Compound	Space group	System	Method	Result
HfNbSi₂O₈	P2	-	SevenNet-l3i5 (machine-learned potential)	minimum optical phonon frequency ω_min at the Γ point (imaginary modes negative) 87.47 cm⁻¹
Pb₂SSe	R3̄m	+1.5% biaxial strain in (0001), no Poisson relaxation	DFT-PBE	minimum optical phonon frequency ω_min at the Γ point (imaginary modes negative) -29.97 cm⁻¹
ZnIn₂S₄	I4̄	-	PET-OMAD-S (machine-learned potential)	minimum optical phonon frequency ω_min at the Γ point (imaginary modes negative) 79.43 cm⁻¹
Li₂Au	I4/mcm	-	PET-MAD-S 1.6 (machine-learned potential)	minimum optical phonon frequency ω_min at the Γ point (imaginary modes negative) 62.59 cm⁻¹
TaMnB₂	Amm2	-	PET-OMat-S (machine-learned potential)	minimum optical phonon frequency ω_min at the Γ point (imaginary modes negative) 202.1 cm⁻¹
LaYAl₂O₆	P3̄m1	-	MACE-MPA-0 (machine-learned potential)	minimum optical phonon frequency ω_min at the Γ point (imaginary modes negative) 98.59 cm⁻¹
Pb2SnTiO6	P4/mmm	-	DFT-PBE	minimum optical phonon frequency ω_min at the Γ point (imaginary modes negative) -205.5 cm⁻¹; direction-averaged optical dielectric constant 7.157
W₃S₅Se	Cm	+3% biaxial strain in (001), no Poisson relaxation	PBE+D3(BJ)	minimum optical phonon frequency ω_min at the Γ point (imaginary modes negative) 122.2 cm⁻¹
InAlS3	R32	-	DFT (LDA)	minimum optical phonon frequency ω_min at the Γ point (imaginary modes negative) 87.88 cm⁻¹
W₆GaAl	Pm3̄	-	MACE-MPA-0 (machine-learned potential)	minimum optical phonon frequency ω_min at the Γ point (imaginary modes negative) 101.2 cm⁻¹
Li₅FBr₄	I4/mmm	-	SevenNet-0 (machine-learned potential)	minimum optical phonon frequency ω_min at the Γ point (imaginary modes negative) -238.2 cm⁻¹
Bi3Te2Se	P3m1	-	GFN1-xTB (tight binding)	minimum optical phonon frequency ω_min at the Γ point (imaginary modes negative) 11.70 cm⁻¹
IrNiGeSi	Pmc2₁	-	MACE-MPA-0 (machine-learned potential)	minimum optical phonon frequency ω_min at the Γ point (imaginary modes negative) 88.54 cm⁻¹
TiInN₂	P4/mmm	-	DFT (LDA)	minimum optical phonon frequency ω_min at the Γ point (imaginary modes negative) 71.44 cm⁻¹
SnSSe	-	sheet, isotropic in-plane strain of +1%	PET-OMAD-S (machine-learned potential)	minimum optical phonon frequency ω_min at the Γ point (imaginary modes negative) 133.8 cm⁻¹
PtCu₃Al₈	C222	-	PET-OMat-S (machine-learned potential)	minimum optical phonon frequency ω_min at the Γ point (imaginary modes negative) 44.04 cm⁻¹
In₄GaAs₅	Imm2	-	PET-OMAD-S (machine-learned potential)	minimum optical phonon frequency ω_min at the Γ point (imaginary modes negative) 42.89 cm⁻¹
GeSnS₂Se₂	-	sheet, isotropic in-plane strain of +2.4%	DFT-r2SCAN	minimum optical phonon frequency ω_min at the Γ point (imaginary modes negative) 81.68 cm⁻¹
HfSnPt₂S₈	C2/m	-	PET-OMat-S (machine-learned potential)	minimum optical phonon frequency ω_min at the Γ point (imaginary modes negative) -55.66 cm⁻¹
GaInSb₂	C2/m	-	DFT-r2SCAN	minimum optical phonon frequency ω_min at the Γ point (imaginary modes negative) 17.35 cm⁻¹
ZrTiPdSi₃	Amm2	-	PET-OMat-S (machine-learned potential)	minimum optical phonon frequency ω_min at the Γ point (imaginary modes negative) 108.2 cm⁻¹
ZrPtSi	Pnma	-	DFT-PBE	minimum optical phonon frequency ω_min at the Γ point (imaginary modes negative) 74.05 cm⁻¹
NbWAs₂P₂	Cm	-	PET-OMat-S (machine-learned potential)	minimum optical phonon frequency ω_min at the Γ point (imaginary modes negative) 136.0 cm⁻¹
antifluorite Li₂O	-	-	PET-MAD-S 1.6 (machine-learned potential)	minimum optical phonon frequency ω_min at the Γ point (imaginary modes negative) 464.6 cm⁻¹